Computed values

* 4H-silicon carbide (space group P6<sub>3</sub>mc, #186), substitutional Y impurity at the Si site, 4H polytype, quasi-cubic (k) Si site, neutral, 1 unpaired electron: r2SCAN meta-GGA (remark: rough, as its electronic state depends on the k-points) Y–C distance to the 2 nearest C neighbors 2.21 Å, harmonic yttrium–carbon stretch constant for the 2 closest carbon atoms 11.2 eV/Å², Y–C distance (3rd nearest C atom) 2.22 Å, k<sub>stretch</sub>(Y–C) for the 3rd nearest C 9.7 eV/Å², d(Y–C) for the 4th nearest C atom 2.25 Å, spring constant along the line from yttrium to the 4th closest carbon atom 9.5 eV/Å²